| compound | space group | case | method | remark | result |
|---|---|---|---|---|---|
| VCrMnGe | F-43m | uniaxial [110] strain of -3.6% | PBEsol+DMFT | - | largest long-lived d-shell local moment in the paramagnetic state 0.679 μ_B; max. instantaneous d moment 2.058 μ_B; quasi-particle mass in units of the bare band mass 1.673 |
| Ba2MnGa2O6 | R-3m | at 5 GPa | PBEsol+DMFT | - | largest long-lived d-shell local moment in the paramagnetic state 3.112 μ_B; max. instantaneous d moment 3.305 μ_B |
| MnCo3Al2 | P-3m1 | uniaxial [0001] strain of +1.5% | PBEsol+DMFT | - | largest long-lived d-shell local moment in the paramagnetic state 3.228 μ_B; max. instantaneous d moment 3.452 μ_B |
| LuNi4Cu3O12 | Im-3 | - | PBEsol+DMFT | - | largest long-lived d-shell local moment in the paramagnetic state 0.403 μ_B; max. instantaneous d moment 1.314 μ_B; quasi-particle mass in units of the bare band mass 1.829 |
| FeCoIn | P3m1 | - | PBEsol+DMFT | - | largest long-lived d-shell local moment in the paramagnetic state 2.524 μ_B; max. instantaneous d moment 2.737 μ_B |
| KCuPS4 | I-4 | - | PBEsol+DMFT | - | largest long-lived d-shell local moment in the paramagnetic state 0.145 μ_B; max. instantaneous d moment 0.498 μ_B |
| TiTaCo | Fmmm | +4.5% biaxial strain in the (010) plane | PBEsol+DMFT | - | largest long-lived d-shell local moment in the paramagnetic state 0.197 μ_B; max. instantaneous d moment 1.619 μ_B; quasi-particle mass in units of the bare band mass 1.186 |
| YCr2Ge2 | I4/mmm | on the lattice of YCr2Si2 | PBEsol+DMFT | - | largest long-lived d-shell local moment in the paramagnetic state 2.697 μ_B; max. instantaneous d moment 3.199 μ_B |
| Cr3Si-type Nb3Si | - | - | PBEsol+DMFT | - | largest long-lived d-shell local moment in the paramagnetic state 0.141 μ_B; max. instantaneous d moment 1.726 μ_B; quasi-particle mass in units of the bare band mass 1.113 |
| DyRu2BP | Cmcm | - | PBEsol+DMFT | - | largest long-lived d-shell local moment in the paramagnetic state 0.065 μ_B; max. instantaneous d moment 1.486 μ_B; quasi-particle mass in units of the bare band mass 1.105 |
| 2H-MoTe2 | P63/mmc | +4.5% shear strain between [11-20] and [0001] | PBEsol+DMFT | - | largest long-lived d-shell local moment in the paramagnetic state 0.081 μ_B; max. instantaneous d moment 1.785 μ_B |
| Co2Ag3Cu3 | Amm2 | - | PBEsol+DMFT | - | largest long-lived d-shell local moment in the paramagnetic state 1.288 μ_B; max. instantaneous d moment 1.706 μ_B; quasi-particle mass in units of the bare band mass 3.626 |
| Ir5CoAl4 | P4/mmm | at 10 GPa | PBEsol+DMFT | - | largest long-lived d-shell local moment in the paramagnetic state 1.727 μ_B; max. instantaneous d moment 1.961 μ_B |
| Hf3Pd2Al3 | P-62m | - | PBEsol+DMFT | - | largest long-lived d-shell local moment in the paramagnetic state 0.036 μ_B; max. instantaneous d moment 0.846 μ_B; quasi-particle mass in units of the bare band mass 1.006 |
| MnCrF6 | R-3 | - | PBEsol+DMFT | - | largest long-lived d-shell local moment in the paramagnetic state 3.908 μ_B; max. instantaneous d moment 3.948 μ_B |
| NiAs-type NbS | - | external pressure of 7.5 GPa | PBEsol+DMFT | - | largest long-lived d-shell local moment in the paramagnetic state 0.108 μ_B; max. instantaneous d moment 1.687 μ_B; quasi-particle mass in units of the bare band mass 1.113 |
| V3CP | Cmcm | - | PBEsol+DMFT | - | largest long-lived d-shell local moment in the paramagnetic state 0.183 μ_B; max. instantaneous d moment 1.817 μ_B; quasi-particle mass in units of the bare band mass 1.234 |
| AgFe2SbTe4 | I-42m | - | PBEsol+DMFT | not the ground state | largest long-lived d-shell local moment in the paramagnetic state 3.803 μ_B; max. instantaneous d moment 3.843 μ_B |
| Rb3NbSe3Te | R3m | - | PBEsol+DMFT | - | largest long-lived d-shell local moment in the paramagnetic state 0.051 μ_B; max. instantaneous d moment 1.671 μ_B |
| FeTi2Ga2 | P4/mbm | (001) in-plane biaxial strain of -1.5% | PBEsol+DMFT | - | largest long-lived d-shell local moment in the paramagnetic state 0.882 μ_B; max. instantaneous d moment 1.983 μ_B; quasi-particle mass in units of the bare band mass 1.875 |
| Fe2PtB2 | P4/mbm | at the lattice parameters of Fe2NiB2 | PBEsol+DMFT | - | largest long-lived d-shell local moment in the paramagnetic state 0.608 μ_B; max. instantaneous d moment 1.804 μ_B; quasi-particle mass in units of the bare band mass 1.715 |
| RbTiBr3 | P6_3/mmc | (11-20) in-plane biaxial strain of -2.4% | PBEsol+DMFT | - | largest long-lived d-shell local moment in the paramagnetic state 1.322 μ_B; max. instantaneous d moment 1.823 μ_B; quasi-particle mass in units of the bare band mass 3.422 |
| FeCo3 | P-6m2 | - | PBEsol+DMFT | - | largest long-lived d-shell local moment in the paramagnetic state 1.272 μ_B; max. instantaneous d moment 2.179 μ_B; quasi-particle mass in units of the bare band mass 2.128 |
| Gd2Mn2O7 | C2/m | uniaxial [100] strain of -3.6% | PBEsol+DMFT | - | largest long-lived d-shell local moment in the paramagnetic state 2.795 μ_B; max. instantaneous d moment 3.086 μ_B |
| ordered CrSeCl0.5I0.5 | Pmm2 | - | PBEsol+DMFT | - | largest long-lived d-shell local moment in the paramagnetic state 3.264 μ_B; max. instantaneous d moment 3.465 μ_B |
| Pb2CoO2Cl2 | I4/mmm | - | PBEsol+DMFT | - | largest long-lived d-shell local moment in the paramagnetic state 2.861 μ_B; max. instantaneous d moment 2.890 μ_B |
| ordered ScW0.5Mo0.5 | P4mm | - | PBEsol+DMFT | - | largest long-lived d-shell local moment in the paramagnetic state 0.072 μ_B; max. instantaneous d moment 1.730 μ_B; quasi-particle mass in units of the bare band mass 1.023 |
| Sc2FeVO6 | R3 | - | PBEsol+DMFT | - | largest long-lived d-shell local moment in the paramagnetic state 4.725 μ_B; max. instantaneous d moment 4.753 μ_B |
| Nb2C | P-3m1 | [1-100], [11-20] shear strain component = +1.2% | PBEsol+DMFT | - | largest long-lived d-shell local moment in the paramagnetic state 0.045 μ_B; max. instantaneous d moment 1.681 μ_B; quasi-particle mass in units of the bare band mass 1.078 |
| Co | P4132 | -4.5% biaxial strain in the (110) plane | PBEsol+DMFT | - | largest long-lived d-shell local moment in the paramagnetic state 0.779 μ_B; max. instantaneous d moment 1.613 μ_B; quasi-particle mass in units of the bare band mass 2.014 |
| Rb3RhO4 | I4/mmm | - | PBEsol+DMFT | - | largest long-lived d-shell local moment in the paramagnetic state 0.508 μ_B; max. instantaneous d moment 1.452 μ_B |
| HfTaTi2O8 | C2/m | - | PBEsol+DMFT | - | largest long-lived d-shell local moment in the paramagnetic state 0.397 μ_B; max. instantaneous d moment 1.227 μ_B; quasi-particle mass in units of the bare band mass 1.582 |